First-principles data

compound; space group; system; theory; remark; result
La2Pd3AgP4; #115; -; v2-sregTM; -; mean density of states in a window of roughly ±0.4 eV centred on EF 0.332 states/eV per atom
RbPd2F5; #74; neutral vacant fluorine site (Vac(F)) (site 2 of 2), 32-atom supercell; hybrid DFT (HSE06); -; mean density of states in a window of roughly ±0.4 eV centred on EF 0.146 states/eV per atom
ZrTa2Pt2Se10; P3m1; neutral Pt vacancy (site 1 of 2), 45-atom cell; vdW-DF2; -; mean density of states in a window of roughly ±0.4 eV centred on EF 0.389 states/eV per atom
Ti10VSb5; #5; neutral vacant titanium site (Va(Ti)) (6-fold site), 32-atom supercell; DFT-LDA; -; mean density of states in a window of roughly ±0.4 eV centred on EF 1.080 states/eV per atom
BaScO3; #221; -; AM05; -; mean density of states in a window of roughly ±0.4 eV centred on EF 1.009 states/eV per atom
Co4CuAg5Al4; #2; -; DFT (r2SCAN); -; mean density of states in a window of roughly ±0.4 eV centred on EF 0.622 states/eV per atom
Pt3PdCoNiSi6; Pm; -; DFT (r2SCAN); -; "mean density of states in a window of roughly ±0.4 eV centred on EF 0.148 states/eV per atom; G_Hill 79.02 GPa; aggregate Young's modulus Y (VRH) 208.2 GPa; Poisson's ratio from the Hill-averaged bulk and shear moduli 0.317; polycrystalline longitudinal sound velocity 5.403 km/s; polycrystalline transverse sound velocity 2.795 km/s"
CaMg5AlGa; #15; -; DFT-LDA; -; mean density of states in a window of roughly ±0.4 eV centred on EF 0.358 states/eV per atom
Pd2AuTe6; #162; neutral vacant tellurium site (Vac(Te)), 27-atom supercell; DFT (PBEsol); -; mean density of states in a window of roughly ±0.4 eV centred on EF 0.519 states/eV per atom
Y3Cu2Ga9; C2/m; -; BEEF-vdW; -; mean density of states in a window of roughly ±0.4 eV centred on EF 0.335 states/eV per atom
L12 TaRh3; -; lithium on the rhodium site (Li(Rh)), 1-in-24 replacement; HSE12; -; mean density of states in a window of roughly ±0.4 eV centred on EF 0.334 states/eV per atom
rock-salt ScS; Fm-3m; -; MS-PBEl; -; mean density of states in a window of roughly ±0.4 eV centred on EF 0.527 states/eV per atom
GeSi5C6; #8; aluminum on the silicon site (Al(Si)) (site 4 of 5), with 6.67% aluminum; DFT-LDA; -; mean density of states in a window of roughly ±0.4 eV centred on EF 0.065 states/eV per atom
ScZrN2; R-3m; -; DFT (r2SCAN); -; mean density of states in a window of roughly ±0.4 eV centred on EF 0.225 states/eV per atom
Nb3Mo2CrC5N; #8; -; DFT (PBEsol); not the ground state; "mean density of states in a window of roughly ±0.4 eV centred on EF 0.531 states/eV per atom; spin polarisation in the vicinity of the Fermi level -6.78 %; largest single-site spin moment (m_max) 0.971 μB"
Hf6NiTe2; #157; neutral antisite nickel on the hafnium sublattice (Ni(Hf)) (14-fold site), 27-atom supercell; DFT (PBEsol); -; mean density of states in a window of roughly ±0.4 eV centred on EF 0.629 states/eV per atom
Ba3MgAg2; #123; platinum on the silver site (Pt(Ag)), 1-in-8 replacement; DFT (r2SCAN); -; mean density of states in a window of roughly ±0.4 eV centred on EF 0.842 states/eV per atom
La2Rh3Au; #166; silver on the rhodium site (Ag(Rh)), 1-in-12 replacement; HSE12s; -; mean density of states in a window of roughly ±0.4 eV centred on EF 0.539 states/eV per atom
Hf2CoNiSi2; #160; -; DFT-LDA; -; "mean density of states in a window of roughly ±0.4 eV centred on EF 1.057 states/eV per atom; largest single-site spin moment (m_max) 0.002 μB"
MoGeSi; P4/mmm; Pb substituting for Mo (next to 8 Ge and 2 Si), 1 in 8; WC; -; mean density of states in a window of roughly ±0.4 eV centred on EF 0.355 states/eV per atom
Ti6IrGe2; #189; neutral vacant titanium site (Vac(Ti)) (13-fold site), 27-atom supercell; DFT (PBEsol); -; mean density of states in a window of roughly ±0.4 eV centred on EF 1.082 states/eV per atom
Y6CSe5; #12; neutral vacant selenium site (Vac(Se)) (site 2 of 3), 36-atom supercell; DFT (r2SCAN); -; mean density of states in a window of roughly ±0.4 eV centred on EF 0.420 states/eV per atom
SnPt3Se8; P-3m1; -; HSE06+D3(BJ); -; mean density of states in a window of roughly ±0.4 eV centred on EF 0.076 states/eV per atom
YPtSn; P31m; Ta substituting for Y, 1 in 9; DFT-LDA; -; mean density of states in a window of roughly ±0.4 eV centred on EF 0.360 states/eV per atom